Computed values

Formula & Space group & Case & Functional & Remark & Result \\
\hline
Cs$_2$K$_4$IBr$_5$ & No. 65 & - & HSE06 & - & Hill-averaged shear modulus G$_H$ 6.03 GPa; modulus of elasticity (Hill average) 15.44 GPa; mixing energy relative to CsK$_2$Br$_3$ and CsK$_2$I$_3$ in the I4/mmm structure 17.36 meV/atom; Voigt-Reuss-Hill Poisson ratio ν$_{VRH}$ 0.280; longitudinal acoustic velocity (polycrystalline average) 2.575 km s⁻¹; transverse elastic wave velocity in the polycrystal 1.424 km s⁻¹ \\
titanium oxide Ti$_4$O$_5$ & No. 87 & S$_{O}$ (5-fold site), 1 in 20 & r2SCAN & - & density of states N(E) averaged over approximately E$_F$ ± 0.4 eV 0.454 states/eV per atom \\
GaAl$_2$P$_2$As & No. 8 & - & PBEsol & - & calculated largest energy gap near the Fermi level 1.360 eV; calculated ε(lowest unoccupied) − ε(highest occupied) 1.360 eV \\
Cr-Pt-Pd compound CrPt$_2$Pd & No. 123 & Ni$_{Cr}$, 1 in 8 & PBEsol & doubtful & ΔE$_{sub}$ 0.61 eV \\
silver tantalum niobium oxide Ag$_4$TaNb$_3$O$_{12}$ & No. 229 & - & PBEsol & - & transverse elastic wave velocity in the polycrystal 3.412 km s⁻¹; θ$_D$^el 492.7 K \\
vanadium nickel silicide VNi$_2$Si$_3$ & No. 160 & - & HISS & - & density of states N(E) averaged over approximately E$_F$ ± 0.4 eV 0.294 states/eV per atom \\
Ni8In2Bi & P4/mmm & neutral In vacancy, 44-atom cell, from the pure elements & MACE-MPA-0 (machine-learned potential) & - & formation enthalpy 2.38 eV \\
gadolinium phosphide GdP$_5$ & No. 11 & (001) face, 5.2 Å film & r2SCAN & - & largest single-site spin moment (m$_{max}$) 7.120 μ_B \\
PbSnSSe & Cm & (010) surface, 6.3 Å film & HSE06 & - & calculated band gap 1.10 eV \\
In$_3$Ga$_2$P$_2$As$_3$ & No. 44 & - & HSEsol & - & calculated largest energy gap near the Fermi level 1.025 eV; calculated ε(lowest unoccupied) − ε(highest occupied) 1.025 eV \\
TiVN & P3m1 & (11-20) surface, 5.8 Å film & PBEsol+SOC & - & workfunction 3.39 eV \\
Mg-Sc-Zr-Ir compound MgScZrIr & No. 216 & - & HISS & - & calculated largest energy gap near the Fermi level 0.472 eV; calculated ε(lowest unoccupied) − ε(highest occupied) 0.472 eV \\
VOF & P41212 & (001) surface, 6.1 Å film & r²SCAN+D3(BJ)-ATM & - & E$_{vac}$ − E$_{VBM}$ 4.15 eV \\
MnAl$_2$O$_4$ spinel & No. 227 & - & PBEsol+DMFT & not the ground state & largest local d moment surviving at long times in the paramagnet 4.824 μ_B; maximum instantaneous local moment of a d shell 4.842 μ_B \\
SrRuIrSi2 & I-4m2 & (100) surface, 6.2 Å film & PBEsol & - & surface energy σ 1.95 J m⁻² \\
V-Mo compound VMo$_2$ & No. 139 & (001) face, 4.6 Å film & MVS & doubtful & density of states N(E) averaged over approximately E$_F$ ± 0.2 eV 1.084 states/eV per atom; spin polarisation in the vicinity of the Fermi level 19.31 %; largest single-site spin moment (m$_{max}$) 1.173 μ_B \\
calcium yttrium sulfide Ca$_5$Y$_3$S$_8$ & No. 166 & N$_{i}^{×}$, 32-atom cell, from the pure elements & TM & doubtful: it includes the strain energy of another functional's geometry & formation enthalpy 0.81 eV \\
strontium zinc sulfide Sr$_2$ZnS$_3$ & No. 62 & Cd$_{Zn}$, 1 in 8 & HSE06 & - & calculated largest energy gap near the Fermi level 3.392 eV; calculated ε(lowest unoccupied) − ε(highest occupied) 3.392 eV \\
manganese cobalt silicide Mn$_5$Co$_6$Si & No. 71 & (001) face, 11.9 Å film & r2SCAN & - & surface energy σ 2.69 J m⁻² \\
Sr-Ir-Zn-Sn compound SrIrZnSn & No. 160 & (11-20) face, 6.6 Å film & HSE06 & - & calculated band gap 0.00 eV \\
SrInGeH & No. 156 & - & r2SCAN & - & lattice constant a 4.435 angstrom; c 5.153 angstrom; mass per unit volume 5.222 g/cm^3; average nearest-neighbor distance 2.282 angstrom; average nearest-neighbor distance around Ge (CN = 3) 2.656 angstrom \\
LaPS & Pnma & - & PET-OMAD-S+D3(BJ) (machine-learned potential) & - & formation energy from the elements -1.64 eV per atom \\
Nb2Co3Cu & R-3m & neutral Cu-on-Nb antisite, 24-atom cell & r2SCAN & - & average outward movement of the atoms coordinating the defect site -0.036 angstrom; maximum host-atom displacement 0.144 angstrom \\
Au-Cu-In compound Au$_{12}$CuIn$_3$ & No. 123 & Ga$_{In}$ (site 1 of 2), 1 in 6 & r²SCAN+SOC & doubtful: it includes the strain energy of another functional's geometry & ΔE$_{sub}$ 0.41 eV \\